At the r2SCAN with HSE06 band edges level, Cl at the O position (ClO) in monoclinic zirconia (Wyckoff position 4e at (0.43, 0.17, 0.66)) (remark: further charges may be stable) shows a transition level above valence band (+1/0) of 4.81 eV and a transition level below conduction band (+1/0) of 0.40 eV.
According to r²SCAN, a (010) slab of Mo2B3 (space group Cmcm, orthorhombic) (outermost layer Mo, subsurface B) has a tensile surface stress averaged over directions of 2.1 N/m.
At the r²SCAN level, a (111) slab of WTi3 (space group Fm-3m, cubic) (outermost layer a half layer of Ti, subsurface Ti and W) shows a surface energy of 2.24 J/m².
According to r²SCAN, the iron–zirconium anti-site defect pair in C15 Fe2Zr (charge: 0) has an energy to exchange two nearby atoms of 1.95 eV.
According to HSE, Li on Ca's site in Ca2Bi2Se5 (space group P-3m1) has a transition level above valence band (0/-1) of 0.01 eV and a transition level below conduction band (0/-1) of 1.43 eV.
According to r2SCAN with HSE06 band edges, a Cd-on-Zn antisite (CdZn) in ZnCdS2 (space group Pna21, orthorhombic) (in the growth regime where the defect forms most readily) has a formation energy with Fermi level at valence band top (charge 0) of 0.13 eV.
According to r2SCAN+rVV10, the random-alloy phase of Mo0.25Nb0.75Se2 (space group R3m, rhombohedral) has a mean nearest neighbour distances (Mo–Se) of 2.55 Å and a mean nearest neighbour distances (Nb–Se) of 2.60 Å.
At the r²SCAN level, the random-alloy phase of Ni3Pt0.5Al0.5 (space group Pm-3m, cubic) shows a volume of 11.4 Å³ per atom.
At the r²SCAN level, a (001) slab of GaBe2CuSe4 (space group I-42m, tetragonal) (outermost layer a half layer of Be, subsurface 2 Se, from the bulk band edges) shows an ionization energy of 5.12 eV.
At the DD-RSH-CAM level, a Cd interstitial (Cd_i) in BeCd3Te4 (space group I-42m, tetragonal) (remark: further charges may be stable) shows a transition level above valence band (+2/+1) of 1.35 eV, a transition level below conduction band (+2/+1) of 1.07 eV, a transition level above valence band (+1/0) of 1.55 eV and a transition level below conduction band (+1/0) of 0.87 eV.
According to r2SCAN with HSE06 band edges, a vacant Be site (VBe) in SnBeCu2S4 (space group I-42m, tetragonal) (in the growth regime where the defect forms most readily) (remark: further charges may be stable) has a formation energy with Fermi level at valence band top (charge -1) of 1.44 eV and a formation energy with Fermi level at valence band top (charge -2) of 2.45 eV.
At the r2SCAN with HSE06 band edges level, Fe at the Ga position (FeGa) in gallium arsenide shows a zero phonon line (electron capture at charge 0) of 0.70 eV, a relaxation energy (electron capture at charge 0) of 0.12 eV, a mean phonon energy (electron capture at charge 0) of 26 meV, a lower bound on the Huang Rhys factor (electron capture at charge 0) of 4.7, a classical barrier to nonradiative capture (electron capture at charge 0) of 0.67 eV and an emission peak if radiative (electron capture at charge 0) of 0.57 eV.